DFT results

Calculations on a neutral Sn vacancy defect (Vac_Sn) (site 3 of 4) in GeSi3Sn2 [No. 1] (cell size N_atoms = 24) with DFT (PBEsol) yield an avg. 1NN radial relaxation around the defect (+ outward, − inward) of -0.365 Å and a maximum host-atom displacement Δr_max of 0.773 Å.
With DFT (PBE), we obtain for a neutral Mg vacancy defect (Vac_Mg) (next to 2 Al and 10 Mg) in AlBiMg14 [No. 187] (cell size N_atoms = 32) an avg. 1NN radial relaxation around the defect (+ outward, − inward) of -0.053 Å and a maximum host-atom displacement Δr_max of 0.179 Å.
Calculations on neutral Re on the Ru site (Re_Ru) in ReRu3 [No. 194] (cell size N_atoms = 24) with DFT (PBEsol) yield an avg. 1NN radial relaxation around the defect (+ outward, − inward) of 0.003 Å and a maximum host-atom displacement Δr_max of 0.015 Å.
Calculations on a neutral Cl vacancy defect (Vac_Cl) (site 1 of 3) in BrCl5Cs6 [No. 65] (cell size N_atoms = 24) with DFT (PBEsol) yield an avg. 1NN radial relaxation around the defect (+ outward, − inward) of 0.028 Å and a maximum host-atom displacement Δr_max of 0.028 Å.
With DFT (PBEsol), we obtain for a neutral Al vacancy in Al4Sb3P [P-42m] (under -1% of biaxial strain in the (001) plane, 32-atom cell) an avg. 1NN radial relaxation around the defect (+ outward, − inward) of -0.303 Å and a maximum host-atom displacement Δr_max of 0.476 Å.
With DFT (PBEsol), we obtain for a neutral Al vacancy defect (Vac_Al) (site 3 of 5) in Al5GaP6 [No. 156] (cell size N_atoms = 36) an avg. 1NN radial relaxation around the defect (+ outward, − inward) of -0.169 Å and a maximum host-atom displacement Δr_max of 0.193 Å.
With DFT (PBE), we obtain for a neutral N vacancy defect (Vac_N) in B1 indium mononitride (cell size N_atoms = 32) an avg. 1NN radial relaxation around the defect (+ outward, − inward) of 0.024 Å and a maximum host-atom displacement Δr_max of 0.024 Å.
Calculations on neutral Zr on the Ge site (Zr_Ge) (site 2 of 2) in Ge2HfO8Zr [No. 82] (cell size N_atoms = 24) with DFT (PBEsol) yield an avg. 1NN radial relaxation around the defect (+ outward, − inward) of 0.186 Å and a maximum host-atom displacement Δr_max of 0.190 Å.